{"formula": "L21 Fe2VSn", "xc": "MACE-MPA-0 (a learned potential that was trained on PBE), at its own relaxed structure and not DFT's", "E_f [eV/atom]": 0.0}
{"formula": "CsCl-type TmCd", "sg": "Pm-3m", "xc": "r²SCAN", "compressional wave velocity vp [km s⁻¹]": 3.41, "shear wave velocity [km s⁻¹]": 1.86, "ΘD [K]": 207}